Simulation summary

detailed balance with unit sticking on optB88-vdW//rev-vdW-DF2 predicts that AlHF2 adsorbed on Al-terminated Ni2Al3(10-11) (remark: the same calculation in rev-vdW-DF2 missed its lab check on binding energies) has a log10 k$_{des}$(200 °C) in s⁻¹ of -7.9, a log10 k$_{des}$(300 °C) in s⁻¹ of -3.6 and a log10 k$_{des}$(400 °C) in s⁻¹ of -0.5.